## WMo2CrC4 (#25), ordered Pmm2 structure with 22% unlike-atom pairs
DFT (LDA) results
remark: doubtful: it includes the strain energy of another functional's geometry
energy relative to the Pmm2 ordering with 44% unlike pairs: 0.052 meV per atom